Simulation summary

Calculations on a tetragonal P4mm BaTiO₃(001) ferroelectric capacitor with Pd(001) electrodes under short-circuit boundary conditions (film of 16 cation planes, TiO₂ (bottom) and BaO (top) terminations, fcc Pd electrodes coherently strained to the film, sharp interfaces, monodomain, spontaneously switched from P down to P up) with r2SCAN+rVV10 (remark: not checked against measurements) yield an OOP polarization at E = 0 for the atomic configuration at the center of the film of 35.4 μC/cm2, an electric displacement D at the film center of 35.6 μC/cm2, a relative change in out-of-plane lattice spacing from bulk to film center at the same in-plane lattice of 0.1 % and a bulk ⟨Δz⟩ (mean out-of-plane polar cation–anion offset) of 0.14 angstrom.
With r2SCAN on r2SCAN+rVV10 geometries, we obtain for an F atom (bonded to Zn and In of the surface) of reacted NF3 (split into NO (with O from the slab, on O), F (on In and Zn) and 2 × F (on Ga)) on clean amorphous InGaZnO₄ surface (adsorbate coverage of 0.86 per nm²) (remark: one small patch, and a learned potential made the glass; other products may be lower) a Bader charge on F in the ground state of -0.74 e, a QTAIM charge of F in the presence of the core hole, including the hole's charge of -0.01 e and a number of electrons gained by the adsorbate on core-hole formation from Bader analysis, which overestimates the charge transfer of 0.25.
Calculations on BH₃(ads) → BH₂(ads) + H(ads) on the Mo(110) surface with rev-vdW-DF2 yield a B–H distance in the transition state, breaking bond of 1.78 angstrom, a ν‡ (magnitude of the imaginary frequency, fixed slab) of 627 cm^-1, a net adsorbate charge at the transition state from Bader analysis of -0.86 e and an E_ZPE(TS) − E_ZPE(IS) of -0.10 eV.
With RPBE//rev-vdW-DF2, we obtain for Mo(CH₃NCH₂)* → Mo* + CH₃NCH₂* on the Si-terminated (110) surface of Mo₃Si (remark: this method puts whole depositions too far uphill) an energy of reaction with all species adsorbed separately of 0.58 eV.
Calculations on Ge-O bond breaking by HF(aq) plus H₃O⁺(aq) in GeO₂ modeled as a Ge(OH)₂F-OGe(OH)₃ cluster (with 3 extra water molecules treated explicitly, 1 mol L⁻¹ preassembled etchant, via an associative pathway) with PBE0-D3(BJ)/SMD//B3LYP-D4 (remark: this method missed its lab check; no saddle was found, so a constrained structure stands in for it) yield a Gibbs energy ΔG of the Ge–O bond-breaking transition state TS3 at 25 °C referenced to infinitely separated reactants of 23.3 kJ/mol.
With transition-state theory with Eckart tunneling on ωB97M-V//ωB97X-D3(BJ), we obtain for the gas-phase reaction MoOCl4 + SiH(OSiH3)3 → MoH(O)Cl3 + SiCl(OSiH3)3 (second reactant: a molecular model of a hydride; surface modeled: silica) (remark: not checked against measurements; part of the path wasn't followed, so the barrier may be higher) a log10 rate constant (cm3 molecule-1 s-1, 100 °C, high-P limit) of -24.4, a log10 rate constant (cm3 molecule-1 s-1, 200 °C, high-P limit) of -22.6, a log10 rate constant (cm3 molecule-1 s-1, 300 °C, high-P limit) of -21.5 and a log10 rate constant (cm3 molecule-1 s-1, 400 °C, high-P limit) of -20.6.
With HSE06 on r2SCAN geometries, we obtain for the non-dissociated 60° dislocation in GaSb [F4̄3m, no. 216] (Burgers vector 1/2⟨110⟩, line along ⟨110⟩, glide plane (111), core structure: Ga core: glide set, with a 5/7 ring and a single period; Sb core: glide set, with a 5/7 ring and its core atoms paired along the line, dipole array with cores 21 Å apart) (remark: this method missed its lab check) a topmost filled level over both cores, measured from the top of the bulk valence band, at a bulk gap of 0.78 eV of 0.18 eV and a lowest unoccupied level relative to the bulk VBM (over both cores, bulk band gap 0.78 eV) of 0.51 eV.
With DD-r2SCAN, we obtain for Cl on C's site next to interstitial H in 4H-SiC [P63mc] (in its lowest form at each charge) (remark: not checked against measurements) an algebraically smallest eigenvalue of P_ij, the elastic dipole tensor, in the 0 charge state (positive if the crystal expands) of 20.0 eV, a P_2 (q = 0), elastic dipole tensor eigenvalue with P_1 ≤ P_2 ≤ P_3 (positive for expansion) of 20.5 eV and a largest principal value of the elastic dipole tensor in charge state 0 (positive for lattice expansion) of 25.4 eV.